Calculated properties

Al7BN8 in Cm, interstitial Mo, an ordered alloy by DFT-r2SCAN -> net atomic charge of Mo from Bader analysis, defect charge state +5 2.04 e, net atomic charge of Mo from Bader analysis, defect charge state +3 1.50 e, net atomic charge of Mo from Bader analysis, defect charge state +2 1.60 e, net atomic charge of Mo from Bader analysis, defect charge state +1 1.31 e, net atomic charge of Mo from Bader analysis, defect charge state 0 0.99 e, net atomic charge of Mo from Bader analysis, defect charge state -1 1.10 e